Relaxed structures from a DFT study of interstitial O at the C core of the basal 30° Shockley partial in SiC (P63mc)

They can include metastable forms and reference structures, such as a clean host or a free molecule. Learned potentials proposed many of the starting structures, and made any amorphous part.

The host after the guest has left (448 C and 448 Si atoms), relaxed in r2SCAN:
896
Lattice="19.1785 -20.1684 -0.681 18.2296 20.1684 0.7312 0 0 12.3107" pbc="T T T"
C 15.321 -0.329 0.035
Si 11.768 0.262 0.024
C 19.038 -2.833 0.149
Si 20.805 -2.2 0.125
C 10.12 -0.54 0.08
C 17.282 -17.958 0.191
Si 20.859 -17.338 0.192
C 20.902 -15.446 0.246
C 20.888 -5.352 0.238
Si 19.094 -4.727 0.225
C 24.426 -2.799 0.181
Si 15.454 -2.217 0.175
Si 26.204 -2.137 0.194
C 15.56 -15.436 0.285
Si 19.125 -14.812 0.258
C 19.147 -12.915 0.289
C 24.505 -12.924 0.312
Si 15.588 -12.289 0.325
Si 20.93 -12.291 0.289
C 15.591 -10.404 0.325
C 20.932 -10.398 0.3
Si 17.367 -9.772 0.301
Si 22.713 -9.761 0.32
C 17.355 -7.878 0.282
C 22.702 -7.859 0.314
Si 15.574 -7.258 0.299
Si 20.913 -7.243 0.281
C 15.546 -5.371 0.269
Si 13.762 -4.75 0.311
Si 24.468 -4.694 0.275
C 13.702 -2.852 0.258
C 13.809 -12.906 0.366
C 10.257 -10.399 0.434
C 26.287 -10.397 0.381
Si 12.037 -9.781 0.38
Si 28.069 -9.759 0.447
C 12.032 -7.9 0.362
Si 10.252 -7.301 0.43
Si 26.282 -7.206 0.389
C 10.247 -5.432 0.446
C 26.277 -5.295 0.356
C 28.064 -7.848 0.474
Si 8.471 -4.835 0.536
Si 29.895 -4.694 0.542
Si 10.218 -2.359 0.47
C 31.674 -5.345 0.596
C 8.475 -2.977 0.611
C 29.942 -2.798 0.603
C 3.224 -2.848 0.681
Si 5.005 -2.233 0.669
Si 31.758 -2.189 0.69
C 5.147 -0.335 0.728
C 31.886 -0.295 0.837
Si 8.616 0.239 0.835
Si 3.375 0.306 0.767
Si 35.435 0.321 0.838
Si 30.146 0.344 0.91
C 3.456 2.196 0.868
Si 7.059 2.795 0.941
C 8.84 2.12 1.004
C 30.206 2.241 1.025
Si 33.75 2.844 0.961
C 7.095 4.691 0.994
Si 5.311 5.34 0.962
Si 7.113 7.866 1.036
Si 28.482 2.967 1.142
Si 10.698 5.306 1.115
Si 32.023 5.372 1.07
C 10.691 7.221 1.119
C 12.495 4.688 1.244
C 28.493 4.823 1.164
Si 26.711 5.414 1.242
C 26.709 7.29 1.235
Si 12.473 7.863 1.199
Si 28.489 7.897 1.176
C 12.464 9.763 1.212
Si 24.924 10.383 1.237
C 24.923 12.26 1.24
Si 12.473 12.929 1.247
C 24.995 2.249 1.314
Si 12.514 2.787 1.332
C 17.862 4.725 1.348
C 23.18 4.748 1.32
Si 16.075 5.351 1.314
Si 21.402 5.368 1.338
C 16.052 7.248 1.275
C 21.382 7.259 1.308
Si 17.827 7.876 1.299
Si 23.152 7.888 1.286
C 17.818 9.766 1.291
C 23.147 9.766 1.271
Si 14.249 10.396 1.259
Si 19.597 10.396 1.295
C 14.254 12.296 1.282
C 19.604 12.29 1.305
Si 17.829 12.916 1.311
Si 23.155 12.891 1.284
C 17.856 14.806 1.344
C 23.168 14.77 1.322
Si 16.085 15.441 1.341
Si 21.411 15.425 1.35
Si 25.067 0.35 1.434
C 14.328 2.191 1.405
C 19.696 2.214 1.419
Si 17.908 2.835 1.413
Si 23.219 2.86 1.368
C 16.14 17.336 1.402
Si 17.932 17.964 1.421
C 18.029 -0.321 1.547
C 23.334 -0.299 1.52
Si 19.785 0.319 1.518
C 18.02 19.859 1.496
Si 14.42 0.296 1.573
C 19.949 -17.96 1.718
Si 18.181 -17.33 1.738
C 16.371 -2.843 1.716
C 21.719 -2.822 1.688
Si 18.129 -2.209 1.672
Si 23.492 -2.182 1.684
C 12.636 -0.357 1.655
C 18.225 -15.44 1.792
Si 16.454 -14.807 1.823
Si 21.8 -14.814 1.796
C 21.822 -12.915 1.827
Si 18.255 -12.29 1.833
Si 23.609 -12.291 1.848
C 18.259 -10.402 1.838
Si 20.037 -9.767 1.836
C 14.693 -7.885 1.849
C 20.025 -7.871 1.821
Si 18.241 -7.252 1.814
C 18.214 -5.363 1.776
C 23.575 -5.332 1.816
Si 16.427 -4.737 1.788
Si 21.774 -4.717 1.771
C 27.205 -2.718 1.813
Si 12.813 -2.24 1.81
C 16.475 -12.914 1.855
Si 12.926 -12.279 1.917
C 12.928 -10.402 1.91
C 23.609 -10.393 1.866
Si 14.702 -9.774 1.869
Si 25.392 -9.754 1.91
C 25.384 -7.843 1.917
Si 12.913 -7.274 1.889
Si 23.593 -7.227 1.858
C 12.893 -5.39 1.874
Si 27.188 -4.65 1.901
Si 9.363 -9.786 1.983
C 9.359 -7.911 1.975
Si 7.582 -7.3 2.042
Si 28.964 -7.217 2.031
C 28.974 -5.312 2.049
Si 11.114 -4.787 1.977
C 11.075 -2.882 2.02
C 7.586 -5.431 2.078
Si 5.831 -4.768 2.126
Si 29.052 -2.157 2.143
Si 32.584 -4.718 2.16
C 5.864 -2.873 2.192
C 32.637 -2.821 2.228
Si 7.644 -2.282 2.171
Si 2.355 -2.21 2.225
Si 34.439 -2.199 2.268
C 7.761 -0.381 2.333
C 2.45 -0.314 2.29
Si 0.69 0.318 2.314
Si 6.006 0.286 2.315
Si 27.634 0.546 2.346
C 34.533 -0.304 2.367
Si 32.771 0.33 2.402
C 6.129 2.178 2.448
Si 4.353 2.823 2.432
C 29.276 -0.292 2.454
C 32.854 2.219 2.496
C 4.401 4.716 2.486
Si 9.782 2.738 2.622
Si 31.099 2.859 2.566
C 9.794 4.655 2.622
C 31.13 4.748 2.615
Si 8.004 5.318 2.556
C 8.01 7.23 2.581
Si 9.794 7.86 2.647
C 27.62 2.365 2.705
Si 29.373 5.413 2.696
C 29.379 7.29 2.707
C 9.786 9.765 2.675
Si 11.569 10.402 2.741
Si 25.85 2.913 2.824
C 25.827 4.785 2.798
Si 13.396 5.336 2.783
Si 24.053 5.39 2.844
C 13.376 7.239 2.75
C 18.72 7.254 2.845
C 24.042 7.274 2.822
Si 15.155 7.871 2.802
Si 20.492 7.88 2.844
Si 25.818 7.893 2.781
C 15.144 9.764 2.803
C 20.484 9.765 2.832
C 25.814 9.765 2.767
Si 16.926 10.397 2.828
Si 22.26 10.393 2.816
C 11.568 12.309 2.77
C 16.933 12.293 2.845
C 22.264 12.279 2.824
Si 15.154 12.92 2.831
Si 20.495 12.91 2.847
C 11.603 2.139 2.877
C 22.351 2.227 2.925
Si 15.235 2.827 2.93
Si 20.571 2.844 2.944
C 15.19 4.718 2.853
C 20.525 4.732 2.887
Si 18.744 5.359 2.88
C 15.181 14.812 2.864
C 20.516 14.797 2.88
Si 18.751 15.436 2.894
C 26.049 -0.248 2.987
Si 22.435 0.333 3.038
C 17.032 2.207 2.961
C 18.801 17.33 2.952
C 15.391 -0.332 3.101
C 20.684 -0.312 3.079
Si 17.136 0.312 3.068
C 19.034 -2.832 3.228
Si 15.48 -2.22 3.249
Si 20.801 -2.199 3.204
C 17.282 -17.956 3.269
Si 20.846 -17.331 3.272
C 20.895 -15.441 3.326
Si 19.121 -14.809 3.336
C 15.557 -5.376 3.346
C 20.887 -5.352 3.317
Si 19.093 -4.727 3.303
C 13.737 -2.869 3.332
C 24.441 -2.786 3.257
Si 26.232 -2.117 3.277
Si 11.778 0.252 3.26
C 15.56 -15.435 3.362
C 13.81 -12.906 3.444
C 19.144 -12.913 3.368
C 24.502 -12.919 3.389
Si 15.588 -12.29 3.402
Si 20.928 -12.289 3.367
C 15.593 -10.405 3.402
C 20.931 -10.397 3.378
Si 17.369 -9.773 3.379
Si 22.712 -9.761 3.398
C 12.031 -7.898 3.44
C 17.358 -7.88 3.36
C 22.701 -7.86 3.392
Si 15.579 -7.262 3.377
Si 20.912 -7.243 3.359
C 26.278 -5.295 3.432
Si 13.777 -4.76 3.389
Si 24.473 -4.687 3.352
C 10.256 -10.397 3.513
C 26.287 -10.396 3.458
Si 12.036 -9.78 3.457
Si 28.069 -9.757 3.523
Si 10.248 -7.3 3.502
Si 26.282 -7.205 3.465
C 10.242 -5.434 3.519
C 28.064 -7.847 3.551
Si 8.471 -4.81 3.61
Si 29.894 -4.695 3.625
Si 10.223 -2.334 3.635
C 31.674 -5.345 3.675
C 8.47 -2.936 3.686
C 29.938 -2.799 3.693
Si 4.993 -2.226 3.742
C 3.218 -2.849 3.751
Si 31.753 -2.184 3.775
C 5.071 -0.329 3.821
Si 3.331 0.313 3.849
C 31.867 -0.291 3.933
Si 8.584 0.261 3.898
Si 35.438 0.322 3.917
Si 30.107 0.352 4.005
C 3.436 2.204 3.951
Si 7.041 2.809 4.024
Si 33.75 2.845 4.038
Si 5.305 5.348 4.041
C 8.817 2.143 4.091
C 30.209 2.239 4.109
C 7.088 4.702 4.073
Si 32.024 5.372 4.148
Si 7.113 7.869 4.114
C 10.214 -0.514 4.155
Si 28.476 2.923 4.229
C 28.489 4.798 4.246
Si 10.705 5.312 4.185
C 10.693 7.226 4.192
C 12.507 4.7 4.312
Si 26.713 5.408 4.32
C 26.711 7.286 4.313
Si 12.475 7.866 4.273
Si 28.488 7.9 4.255
C 12.465 9.764 4.288
C 23.147 9.766 4.349
Si 14.25 10.397 4.336
Si 24.924 10.386 4.314
C 24.923 12.264 4.316
Si 12.473 12.93 4.324
C 24.995 2.258 4.389
Si 12.542 2.807 4.398
Si 23.219 2.861 4.443
C 17.864 4.726 4.426
C 23.179 4.748 4.397
Si 16.078 5.354 4.391
Si 21.402 5.368 4.416
C 16.053 7.25 4.352
C 21.382 7.259 4.386
Si 17.828 7.877 4.377
Si 23.152 7.888 4.363
C 17.818 9.766 4.369
Si 19.596 10.396 4.373
C 14.254 12.297 4.359
C 19.603 12.29 4.384
Si 17.829 12.916 4.39
Si 23.155 12.897 4.358
C 17.855 14.806 4.423
C 23.169 14.781 4.392
Si 16.085 15.441 4.419
Si 21.408 15.426 4.424
Si 25.106 0.367 4.494
C 14.358 2.198 4.474
C 19.7 2.214 4.498
Si 17.914 2.836 4.491
C 16.139 17.336 4.48
Si 17.931 17.965 4.5
C 18.033 -0.319 4.636
C 23.353 -0.29 4.581
Si 14.534 0.302 4.631
Si 19.788 0.319 4.602
C 18.023 19.86 4.577
C 12.845 -0.364 4.703
C 19.946 -17.96 4.8
Si 18.179 -17.33 4.818
Si 21.775 -4.715 4.848
C 16.371 -2.84 4.805
C 21.722 -2.818 4.763
Si 18.131 -2.207 4.756
Si 23.496 -2.174 4.756
C 18.224 -15.44 4.871
Si 16.453 -14.806 4.903
Si 21.797 -14.81 4.874
C 16.474 -12.913 4.934
C 21.821 -12.912 4.904
Si 18.255 -12.29 4.912
Si 23.608 -12.29 4.926
C 18.259 -10.401 4.918
C 23.61 -10.392 4.944
Si 14.706 -9.778 4.946
Si 20.037 -9.767 4.915
C 14.702 -7.894 4.926
C 20.025 -7.871 4.901
Si 18.241 -7.251 4.893
Si 23.593 -7.227 4.934
C 18.213 -5.362 4.856
C 23.576 -5.332 4.89
Si 16.427 -4.735 4.87
C 27.196 -2.728 4.895
Si 12.866 -2.258 4.879
Si 12.927 -12.278 4.994
C 12.928 -10.399 4.989
Si 25.392 -9.753 4.987
C 25.385 -7.841 4.994
Si 12.926 -7.287 4.966
C 12.921 -5.418 4.952
Si 11.148 -4.84 5.041
Si 27.186 -4.654 4.979
Si 9.364 -9.78 5.062
C 9.361 -7.9 5.056
Si 7.583 -7.292 5.115
Si 28.964 -7.218 5.109
C 7.583 -5.42 5.146
C 28.972 -5.315 5.128
C 11.162 -3.01 5.06
Si 5.825 -4.764 5.199
Si 32.585 -4.719 5.237
Si 7.6 -2.258 5.231
Si 29.023 -2.146 5.222
C 5.842 -2.876 5.261
C 32.642 -2.824 5.304
Si 2.359 -2.21 5.306
Si 34.441 -2.199 5.346
C 7.618 -0.362 5.336
C 2.452 -0.314 5.388
C 34.54 -0.304 5.442
Si 0.689 0.318 5.403
Si 5.937 0.304 5.389
C 29.164 -0.262 5.515
Si 32.783 0.331 5.471
C 6.112 2.192 5.528
Si 4.344 2.834 5.511
C 32.857 2.221 5.573
Si 31.103 2.862 5.64
C 4.396 4.723 5.564
Si 8.01 5.323 5.63
Si 9.814 2.759 5.674
C 9.806 4.672 5.693
C 31.132 4.749 5.692
C 8.012 7.234 5.658
Si 9.795 7.867 5.721
C 27.591 2.369 5.779
Si 29.375 5.416 5.765
C 13.378 7.247 5.825
C 29.38 7.292 5.781
C 9.787 9.77 5.751
C 25.816 9.767 5.843
Si 11.57 10.404 5.818
C 11.569 12.309 5.848
C 10.255 -0.506 5.884
C 11.65 2.173 5.927
Si 25.836 2.923 5.899
C 15.193 4.723 5.931
C 25.822 4.792 5.878
Si 13.402 5.349 5.857
Si 24.05 5.394 5.922
C 18.719 7.254 5.923
C 24.041 7.276 5.9
Si 15.157 7.875 5.88
Si 20.492 7.88 5.922
Si 25.818 7.894 5.857
C 15.146 9.766 5.881
C 20.485 9.766 5.91
Si 16.927 10.397 5.906
Si 22.261 10.395 5.893
C 16.933 12.294 5.923
C 22.265 12.283 5.899
Si 15.155 12.92 5.909
Si 20.495 12.912 5.924
C 15.182 14.811 5.942
C 25.943 -0.285 6.043
C 17.037 2.21 6.041
C 22.354 2.227 6.004
Si 15.243 2.834 6.006
Si 20.573 2.844 6.023
C 20.525 4.733 5.966
Si 18.744 5.36 5.959
C 20.517 14.799 5.958
Si 18.752 15.437 5.972
C 18.803 17.331 6.031
Si 11.882 0.282 6.144
Si 22.447 0.334 6.109
Si 27.588 0.55 6.141
C 15.397 -0.324 6.21
C 20.695 -0.311 6.158
Si 17.142 0.315 6.166
C 17.281 -17.957 6.349
C 19.039 -2.831 6.309
C 24.425 -2.798 6.336
Si 15.478 -2.213 6.343
Si 20.806 -2.198 6.283
Si 26.204 -2.136 6.349
Si 20.851 -17.334 6.353
C 15.559 -15.435 6.442
C 20.898 -15.443 6.404
Si 19.123 -14.81 6.415
C 19.146 -12.914 6.446
Si 20.93 -12.29 6.446
C 17.356 -7.877 6.439
Si 20.913 -7.242 6.437
C 15.551 -5.371 6.428
C 20.888 -5.351 6.394
Si 19.095 -4.726 6.382
Si 24.467 -4.694 6.43
C 13.724 -2.852 6.438
C 13.809 -12.906 6.522
C 24.506 -12.923 6.466
Si 15.588 -12.289 6.482
C 15.591 -10.403 6.483
C 20.932 -10.397 6.457
C 26.287 -10.394 6.535
Si 12.035 -9.777 6.536
Si 17.367 -9.771 6.458
Si 22.713 -9.76 6.477
C 12.029 -7.893 6.518
C 22.702 -7.859 6.47
Si 15.576 -7.257 6.455
Si 26.281 -7.206 6.544
C 26.276 -5.295 6.511
Si 13.769 -4.747 6.474
Si 10.24 -2.304 6.525
C 10.257 -10.398 6.59
Si 28.07 -9.757 6.601
C 28.065 -7.847 6.629
Si 10.25 -7.288 6.588
C 10.245 -5.412 6.602
Si 8.473 -4.797 6.668
Si 29.895 -4.694 6.698
C 8.484 -2.921 6.715
Si 8.702 0.252 6.739
C 31.674 -5.344 6.752
C 3.226 -2.846 6.832
C 29.942 -2.798 6.758
Si 5.005 -2.223 6.823
Si 31.758 -2.189 6.846
C 5.112 -0.329 6.936
C 31.886 -0.295 6.992
Si 3.355 0.31 6.951
Si 35.434 0.322 6.997
C 3.445 2.201 7.033
Si 30.146 0.344 7.065
C 8.874 2.137 7.137
Si 7.071 2.796 7.088
Si 33.749 2.845 7.118
C 7.101 4.695 7.146
Si 5.313 5.341 7.116
C 30.207 2.241 7.181
Si 32.023 5.372 7.226
Si 7.113 7.872 7.19
Si 28.482 2.968 7.298
C 28.493 4.822 7.32
Si 10.712 5.339 7.254
C 10.696 7.243 7.266
Si 28.489 7.898 7.332
C 12.51 4.723 7.385
Si 26.711 5.414 7.397
C 16.051 7.251 7.432
C 26.71 7.29 7.39
Si 12.478 7.872 7.351
Si 23.152 7.888 7.441
C 12.467 9.768 7.366
C 17.818 9.767 7.447
C 23.147 9.766 7.426
Si 14.251 10.399 7.414
Si 24.924 10.385 7.389
C 14.255 12.298 7.437
C 24.922 12.263 7.388
Si 12.473 12.93 7.402
Si 23.156 12.899 7.435
C 14.354 2.208 7.546
C 24.995 2.249 7.47
Si 12.556 2.836 7.461
Si 23.219 2.861 7.525
C 17.862 4.727 7.506
C 23.18 4.748 7.476
Si 16.076 5.355 7.472
Si 21.401 5.368 7.495
C 21.382 7.259 7.464
Si 17.827 7.877 7.455
Si 19.596 10.397 7.45
C 19.603 12.29 7.461
Si 17.829 12.917 7.467
C 17.855 14.806 7.5
C 23.171 14.784 7.469
Si 16.084 15.441 7.497
Si 21.411 15.428 7.502
Si 25.067 0.35 7.59
C 19.699 2.215 7.577
Si 17.911 2.838 7.572
C 16.139 17.337 7.559
Si 17.931 17.965 7.58
C 18.039 -0.318 7.721
C 23.334 -0.298 7.677
Si 14.458 0.316 7.708
Si 19.792 0.32 7.684
C 18.017 19.86 7.66
C 21.72 -2.821 7.845
Si 18.134 -2.207 7.836
Si 23.493 -2.181 7.84
C 12.693 -0.319 7.756
C 19.949 -17.961 7.879
Si 18.181 -17.331 7.896
C 18.226 -15.441 7.949
C 18.214 -5.362 7.934
Si 16.428 -4.734 7.948
Si 21.774 -4.716 7.927
C 16.375 -2.84 7.885
Si 16.455 -14.807 7.98
Si 21.807 -14.819 7.951
C 16.475 -12.913 8.011
C 21.826 -12.918 7.982
Si 18.256 -12.291 7.99
Si 23.612 -12.293 8.004
C 18.259 -10.401 7.995
C 23.611 -10.395 8.022
Si 14.699 -9.769 8.024
Si 20.038 -9.767 7.993
C 14.686 -7.876 8.004
C 20.025 -7.871 7.978
Si 12.903 -7.259 8.044
Si 18.241 -7.25 7.971
Si 23.593 -7.227 8.014
C 12.875 -5.366 8.031
C 23.575 -5.332 7.971
C 27.205 -2.718 7.969
Si 12.798 -2.204 7.967
Si 12.926 -12.278 8.072
C 12.927 -10.399 8.066
Si 9.364 -9.783 8.137
Si 25.393 -9.754 8.066
C 9.359 -7.907 8.129
C 25.385 -7.842 8.072
Si 11.092 -4.736 8.132
Si 27.188 -4.65 8.056
Si 7.582 -7.298 8.185
Si 28.964 -7.217 8.187
C 7.587 -5.431 8.207
C 28.974 -5.312 8.205
C 11.02 -2.778 8.175
Si 5.839 -4.761 8.272
Si 32.584 -4.718 8.316
C 5.882 -2.861 8.329
Si 7.678 -2.275 8.297
Si 29.052 -2.157 8.298
C 32.637 -2.821 8.384
Si 2.361 -2.211 8.383
Si 34.438 -2.199 8.425
C 7.948 -0.38 8.364
C 2.451 -0.316 8.466
C 34.53 -0.304 8.524
Si 0.691 0.317 8.481
Si 6.111 0.279 8.464
Si 27.634 0.547 8.501
C 29.276 -0.292 8.609
Si 32.77 0.33 8.558
C 6.165 2.167 8.597
Si 4.375 2.812 8.585
C 4.412 4.708 8.64
C 32.853 2.219 8.652
Si 9.834 2.839 8.731
Si 31.098 2.859 8.722
Si 8.007 5.333 8.707
C 8.008 7.24 8.735
C 9.806 4.718 8.759
C 31.13 4.748 8.771
Si 9.795 7.866 8.802
C 9.788 9.768 8.83
C 27.62 2.365 8.86
Si 13.395 5.348 8.943
Si 29.373 5.414 8.851
C 13.375 7.247 8.908
C 29.379 7.291 8.862
Si 25.818 7.894 8.936
C 25.815 9.767 8.92
Si 11.571 10.403 8.897
C 11.569 12.309 8.926
C 11.657 2.253 8.99
Si 25.851 2.913 8.979
C 15.187 4.721 9.012
C 20.523 4.733 9.045
C 25.827 4.786 8.954
Si 18.742 5.36 9.039
Si 24.053 5.391 8.999
C 18.719 7.254 9.001
C 24.043 7.275 8.978
Si 15.155 7.874 8.96
Si 20.492 7.88 9
C 15.145 9.766 8.959
C 20.484 9.766 8.987
Si 16.927 10.398 8.984
Si 22.261 10.394 8.969
C 16.933 12.294 9
C 22.266 12.281 8.974
Si 15.154 12.92 8.987
Si 20.496 12.912 9.001
C 15.181 14.812 9.02
C 20.519 14.799 9.034
Si 18.753 15.436 9.049
C 26.05 -0.248 9.143
C 17.026 2.209 9.12
C 22.35 2.227 9.083
Si 15.23 2.831 9.088
Si 20.57 2.845 9.103
C 18.805 17.331 9.108
C 20.686 -0.312 9.241
Si 17.119 0.313 9.235
Si 22.436 0.333 9.197
Si 11.685 0.352 9.191
C 15.358 -0.325 9.267
C 17.282 -17.957 9.425
Si 20.862 -17.34 9.427
C 19.037 -2.832 9.388
C 24.442 -2.786 9.413
Si 15.463 -2.214 9.408
Si 20.803 -2.199 9.363
Si 26.232 -2.117 9.433
C 15.56 -15.436 9.518
C 20.904 -15.448 9.48
Si 19.126 -14.813 9.492
C 19.148 -12.916 9.523
C 24.507 -12.926 9.544
Si 20.932 -12.293 9.523
C 20.933 -10.399 9.534
Si 17.367 -9.771 9.534
C 17.354 -7.877 9.515
C 22.701 -7.861 9.548
Si 15.573 -7.256 9.532
Si 20.912 -7.243 9.515
C 15.546 -5.369 9.502
C 20.887 -5.352 9.473
Si 13.764 -4.745 9.544
Si 19.094 -4.727 9.46
Si 24.474 -4.687 9.507
C 13.709 -2.851 9.491
C 13.81 -12.906 9.599
Si 15.588 -12.288 9.557
C 15.591 -10.402 9.556
C 26.288 -10.395 9.614
Si 12.035 -9.777 9.611
Si 22.713 -9.762 9.554
C 12.028 -7.894 9.594
Si 26.282 -7.206 9.621
C 26.279 -5.295 9.587
Si 9.224 0.387 9.612
C 10.256 -10.397 9.667
Si 28.07 -9.759 9.68
C 28.065 -7.848 9.707
Si 10.248 -7.293 9.653
C 10.232 -5.419 9.669
C 31.673 -5.345 9.83
Si 8.446 -4.841 9.755
Si 29.894 -4.695 9.78
C 8.385 -2.999 9.836
C 29.938 -2.8 9.848
C 3.235 -2.847 9.903
Si 10.071 -2.307 9.88
Si 5.024 -2.237 9.894
Si 31.752 -2.185 9.93
C 5.158 -0.342 9.966
Si 3.383 0.303 10.003
C 31.866 -0.292 10.089
Si 35.437 0.321 10.073
C 3.461 2.192 10.104
Si 30.106 0.352 10.16
C 8.907 2.182 10.186
Si 7.101 2.78 10.156
Si 33.749 2.845 10.194
C 7.107 4.688 10.222
Si 5.32 5.335 10.195
C 30.209 2.239 10.265
Si 32.024 5.372 10.303
Si 7.113 7.869 10.27
Si 28.476 2.923 10.384
C 28.488 4.798 10.401
Si 10.703 5.324 10.351
C 10.691 7.232 10.353
Si 12.475 7.866 10.433
Si 28.489 7.9 10.409
C 12.466 9.765 10.445
C 24.995 2.258 10.544
C 12.502 4.715 10.478
Si 26.713 5.409 10.475
C 16.05 7.249 10.51
C 21.382 7.26 10.541
C 26.711 7.287 10.468
Si 17.827 7.877 10.533
Si 23.153 7.889 10.518
C 17.818 9.766 10.525
C 23.148 9.767 10.503
Si 14.25 10.397 10.492
Si 19.597 10.397 10.528
Si 24.925 10.386 10.467
C 14.254 12.297 10.515
C 19.604 12.29 10.539
C 24.926 12.265 10.466
Si 12.473 12.93 10.48
Si 17.829 12.916 10.545
Si 23.157 12.896 10.509
C 23.174 14.778 10.539
C 14.332 2.197 10.629
Si 12.534 2.824 10.555
Si 23.22 2.862 10.599
C 17.859 4.725 10.584
C 23.18 4.749 10.553
Si 16.072 5.352 10.551
Si 21.402 5.369 10.571
C 17.856 14.806 10.578
Si 16.085 15.441 10.575
Si 21.415 15.427 10.577
C 16.141 17.336 10.636
C 23.355 -0.29 10.737
Si 25.107 0.368 10.65
C 19.693 2.214 10.655
Si 17.904 2.835 10.65
Si 17.933 17.964 10.656
C 18.02 19.859 10.735
C 12.641 -0.353 10.798
C 18.017 -0.32 10.795
Si 14.414 0.298 10.765
Si 19.778 0.319 10.76
C 21.725 -2.819 10.919
Si 18.124 -2.208 10.911
Si 23.498 -2.174 10.912
C 19.954 -17.964 10.952
Si 18.183 -17.332 10.972
C 18.227 -15.442 11.025
Si 21.808 -14.82 11.028
Si 18.238 -7.251 11.048
C 18.21 -5.361 11.01
C 23.576 -5.332 11.045
Si 16.422 -4.733 11.024
Si 21.776 -4.715 11.003
C 16.362 -2.838 10.957
C 27.196 -2.729 11.05
Si 12.8 -2.244 11.018
Si 16.455 -14.807 11.057
C 16.475 -12.913 11.088
C 21.826 -12.919 11.06
Si 12.926 -12.278 11.148
Si 18.256 -12.291 11.067
Si 23.611 -12.294 11.081
C 12.928 -10.4 11.142
C 18.258 -10.402 11.072
C 23.611 -10.395 11.099
Si 14.704 -9.775 11.101
Si 20.037 -9.768 11.069
Si 25.393 -9.754 11.144
C 14.695 -7.889 11.081
C 20.023 -7.871 11.055
C 25.385 -7.842 11.15
Si 12.918 -7.28 11.121
Si 23.593 -7.227 11.089
C 12.901 -5.405 11.103
Si 27.186 -4.654 11.135
C 9.302 -0.617 11.072
Si 9.365 -9.782 11.215
C 9.363 -7.904 11.208
Si 11.123 -4.824 11.196
C 11.101 -2.973 11.237
Si 7.582 -7.304 11.274
Si 28.964 -7.219 11.265
C 7.579 -5.44 11.31
C 28.972 -5.316 11.284
Si 5.816 -4.79 11.36
Si 32.586 -4.719 11.392
C 5.821 -2.915 11.431
Si 7.582 -2.358 11.434
Si 29.023 -2.146 11.377
C 32.642 -2.825 11.459
Si 2.369 -2.213 11.458
Si 34.441 -2.199 11.5
C 2.469 -0.318 11.528
Si 6.091 0.27 11.496
C 7.782 -0.519 11.61
C 34.537 -0.305 11.597
Si 0.7 0.315 11.551
Si 32.782 0.331 11.627
C 29.164 -0.262 11.67
C 6.17 2.166 11.665
C 32.856 2.22 11.728
Si 4.38 2.811 11.658
C 4.412 4.707 11.717
Si 9.805 2.74 11.835
Si 31.102 2.862 11.796
C 31.132 4.749 11.847
Si 8.008 5.315 11.787
C 8.01 7.229 11.814
C 27.591 2.369 11.934
C 9.798 4.66 11.855
Si 29.375 5.416 11.92
C 29.38 7.292 11.936
Si 9.793 7.861 11.883
C 9.786 9.766 11.909
C 25.822 4.792 12.033
Si 13.392 5.339 12.026
C 13.375 7.241 11.989
Si 15.154 7.872 12.038
Si 25.818 7.895 12.013
C 15.144 9.765 12.037
C 25.815 9.768 11.998
Si 11.569 10.402 11.975
Si 22.261 10.394 12.048
C 11.569 12.308 12.004
C 11.62 2.158 12.085
Si 25.836 2.924 12.054
C 15.184 4.714 12.09
C 20.525 4.733 12.121
Si 18.743 5.359 12.114
Si 24.05 5.394 12.077
C 18.72 7.254 12.078
C 24.041 7.277 12.055
Si 20.493 7.88 12.078
C 20.485 9.766 12.065
Si 16.926 10.397 12.061
C 16.933 12.293 12.078
C 22.268 12.283 12.053
Si 15.155 12.919 12.064
Si 20.497 12.912 12.079
C 15.182 14.811 12.097
C 20.521 14.8 12.112
Si 18.755 15.436 12.126
C 25.944 -0.285 12.199
C 17.017 2.206 12.199
C 22.353 2.227 12.159
Si 15.22 2.821 12.168
Si 20.571 2.844 12.178
C 18.809 17.331 12.184
C 20.693 -0.312 12.31
Si 17.098 0.311 12.31
Si 22.446 0.333 12.263
Si 27.589 0.551 12.296
